- In4AlGaAs4Sb2 (C2/m): HSE06 (remark: doubtful: it includes the strain energy of another functional's geometry) ΔE_mix vs. P-3m1 In2AlAs2Sb and P-3m1 In2GaAs2Sb 0.065 meV/atom
- Mo6NiRh (Pm-3): PBEsol cell volume per atom 14.5 Å^3/atom
- BaPtZn (P63/mmc), La substituting for Ba, 1 in 8: PBEsol (remark: doubtful) DOS within ~0.4 eV of EF 0.463 states/eV per atom
- Mg6Ir2Ag (P-3m1): MACE-MPA-0 (machine-learned potential) frequency of the lowest Γ-point optical mode (negative values denote imaginary frequencies) 56.46 cm^-1
- MgRu6V5, (001) film, slab thickness ca. 13 Å, Miller indices {110} referred to the underlying cubic lattice: HSE06 work function 5.00 eV
- Sb2Sc6W (P31m), Sb_{Sc}^{×} defect (12-fold site), 27-atom supercell, referenced to the pure elements: optB88-vdW (remark: doubtful: it includes the strain energy of another functional's geometry) formation energy E_f 0.73 eV
- AlInPSb (R3m), (11-20) surface plane, t_film = 6.3 Å: HSEsol+SOC E_vac − E_CBM 4.57 eV
- RuZn3, (100) film, about 7 Å thick: r2SCAN DOS within ~0.2 eV of EF 0.607 states/eV per atom
- Ag6AlCu5 (Amm2), v_{Ag}^{×} defect (next to 8 Ag, 2 Al and 2 Cu), calculated in a cell of 36 atoms: r2SCAN DOS within ~0.4 eV of EF 0.301 states/eV per atom
- Fe3Al (Fm-3m), Hf substituting for Al, 1 in 8: WC DOS within ~0.4 eV of EF 0.989 states/eV per atom, spin polarisation near the Fermi level -33.66 %, total spin magnetic moment of the cell 47.43 Bohr magnetons, max. atomic spin moment ms 2.382 Bohr magnetons
- Cd4Se3Te (P3m1), I_{Se} defect (site 1 of 6), site fraction 1/18: AM05 computed electronic gap between occupied and empty levels 0.000 eV
- Ag3Au2 (I4/mmm): r2SCAN DOS within ~0.4 eV of EF 0.238 states/eV per atom
- Rb6Se5Te (P31m): vdW-DF2 cell volume per atom 43.3 Å^3/atom
- Ag2CoCu (P3m1): MACE-MPA-0 (machine-learned potential) elastic tensor component C44 25.93 GPa, Poisson's ratio (Hill) 0.354
- Co4Ge6Hf (I-42m), (001) surface plane, t_film = 12.8 Å: PBEsol DOS within ~0.2 eV of EF 0.438 states/eV per atom
- ilmenite-type nickel titanate, Ir_{Ni} defect, site fraction 1/8: PBEsol+DMFT max. long-lived d moment (PM state) 1.861 Bohr magnetons, maximum short-time (τ = 0) d-shell moment 1.902 Bohr magnetons